Calculated properties

HSE06 on r2SCAN geometries run on low-density a-InGaZnO4 (ρ = 5.53 g/cm³), O atom (bonded to 3 Ga; 2.58 Å from the defect) at interstitial H (charge -1; as H on metal; nearest metals Ga at 1.7 Å, Ga at 2.0 Å, Zn at 2.9 Å, Ga at 2.9 Å and Ga at 3.4 Å) (remark: such values missed their lab check; a learned potential made the glass; usually not the lowest form at this charge; includes a lasting rearrangement of the glass) finished: quadrupole coupling C_Q of ¹⁷O = 5.28 MHz